With HSE06 on r2SCAN geometries, we obtain for an O atom (bonded to 2 Ga and 2 Zn; 3.61 Å from the defect) at an O vacancy (charge 0; the missing O was bonded to 1 In and 2 Zn; nearest metals Zn at 1.7 Å, Zn at 1.7 Å, In at 2.5 Å, Ga at 3.6 Å and Zn at 3.6 Å) in amorphous InGaZnO₄ quenched at 270 K/ps (remark: such values missed their lab check; a learned potential made the glass; the sign means little, as η is near 1) a quadrupole coupling C_Q of ¹⁷O of 2.85 MHz.